GFN1-xTB (tight binding) run on rock-salt TiN (Fm-3m), +1% biaxial strain in the (001) plane finished: strain energy E_s = 2.543 meV/atom, mean in-plane normal stress in the tension-positive convention = 3.679 GPa
PET-OMAD-S+D3(BJ) (machine-learned potential) run on ordered CdS0.125Se0.875 (Pm), +6.75% shear strain between [100] and [001] finished: strain energy E_s = 4.648 meV/atom, tangential stress = 0.819 GPa
PBE+D3(BJ) run on ordered HfS0.5Se1.5 (P-3m1), +2% biaxial strain in the (0001) plane finished: strain energy E_s = 8.157 meV/atom, mean in-plane normal stress in the tension-positive convention = 2.748 GPa
PET-OMat-S (machine-learned potential) run on ordered IrPtGe0.5Si1.5 (Pm), +1% biaxial strain in the (001) plane finished: strain energy E_s = 2.636 meV/atom, mean in-plane normal stress in the tension-positive convention = 2.755 GPa
PBEsol+D3(BJ) run on ordered Ga0.75Al0.25Sb (Cm), +2.4% biaxial strain in the (001) plane finished: strain energy E_s = 9.815 meV/atom, mean in-plane normal stress in the tension-positive convention = 2.245 GPa
DFT (PBEsol) run on Sn2Cu5Ag (Pm), +1% biaxial strain in the (010) plane finished: strain energy E_s = 0.913 meV/atom, mean in-plane normal stress in the tension-positive convention = 1.228 GPa
MACE-MPA-0 (machine-learned potential) run on η2-AlCu (C2/m), +1.5% uniaxial strain along [001] finished: strain energy E_s = 1.349 meV/atom, uniaxial stress (tension positive) = 2.034 GPa
MACE-MPA-0 (machine-learned potential) run on ZrO2 (Pca21), +2.25% uniaxial strain along [001] finished: strain energy E_s = 5.854 meV/atom, uniaxial stress (tension positive) = 7.038 GPa
DFT (PBEsol) run on HgGeTe2, two-dimensional crystal, +1.2% biaxial strain in its plane finished: strain energy E_s = 1.050 meV/atom, mean normal membrane stress (tension positive) = 0.302 N/m
DFT (PBEsol) run on Ga2NAs (P-4m2), +3.38% shear strain between [100] and [001] finished: strain energy E_s = 4.001 meV/atom, tangential stress = 2.314 GPa
PET-OMAD-S+D3(BJ) (machine-learned potential) run on MgI2O6 (P3), +1.6% biaxial strain in the (0001) plane (remark: doubtful: it relaxed to a cell whose proportions differ from the given one's by over 8%) finished: strain energy E_s = 2.486 meV/atom, mean in-plane normal stress in the tension-positive convention = 2.094 GPa
DFT (PBE) run on wurtzite InAs (P63mc), +2% uniaxial strain along [1-100], other dimensions held finished: strain energy E_s = 2.919 meV/atom, uniaxial stress (tension positive) = 1.599 GPa
DFT (PBEsol) run on BiSbSeTe2, sheet, +4% biaxial strain in its plane finished: strain energy E_s = 22.24 meV/atom, mean normal membrane stress (tension positive) = 2.792 N/m
CHGNet 0.3.0 (machine-learned potential) run on ordered W0.5Mo0.5O3 (P4cc), -1.5% biaxial strain in the (100) plane, other dimensions held (remark: doubtful) finished: strain energy E_s = 5.720 meV/atom, mean in-plane normal stress in the tension-positive convention = -3.520 GPa
r2SCAN meta-GGA run on ReO3-type AlF3, -2% biaxial strain in the (001) plane finished: strain energy E_s = 12.35 meV/atom, mean in-plane normal stress in the tension-positive convention = -8.175 GPa
MEAM (force field) run on MoPt2-type VPt2 (Immm), +2.4% biaxial strain in the (100) plane, other dimensions held finished: strain energy E_s = 30.12 meV/atom, mean in-plane normal stress in the tension-positive convention = 12.73 GPa
WC run on rock salt CaTe (Fm-3m), -1% uniaxial strain along [001] finished: strain energy E_s = 0.925 meV/atom, uniaxial stress (tension positive) = -0.960 GPa
MACE-MPA-0 (machine-learned potential) run on La6CdInC2 (P4/mmm), +0.8% biaxial strain in the (110) plane finished: strain energy E_s = 0.962 meV/atom, mean in-plane normal stress in the tension-positive convention = 0.682 GPa
Stillinger-Weber (force field) run on WMoS2Se2, sheet, -0.8% biaxial strain in its plane finished: strain energy E_s = 1.705 meV/atom, mean normal membrane stress (tension positive) = -1.170 N/m
SevenNet-0 (machine-learned potential) run on TlPt5Si (P4/mmm), +1.5% biaxial strain in the (001) plane finished: strain energy E_s = 3.760 meV/atom, mean in-plane normal stress in the tension-positive convention = 2.347 GPa
Stillinger-Weber (force field) run on W3S4Se2, two-dimensional crystal, -3% uniaxial strain along a shortest lattice vector finished: strain energy E_s = 10.42 meV/atom, uniaxial stress as force per unit width (positive for tension) = -3.860 N/m
DFT-LDA run on PbSnO3 (Amm2), -3.6% biaxial strain in the (001) plane (remark: doubtful) finished: strain energy E_s = 35.54 meV/atom
EAM (force field) run on Au, +4.5% biaxial strain in the (001) plane, other dimensions held finished: strain energy E_s = 70.93 meV/atom, mean in-plane normal stress in the tension-positive convention = 12.67 GPa
GFN1-xTB (tight binding) run on trigonal Ti2C (R-3m), -1.5% biaxial strain in the (10-10) plane finished: strain energy E_s = 6.096 meV/atom, mean in-plane normal stress in the tension-positive convention = -5.555 GPa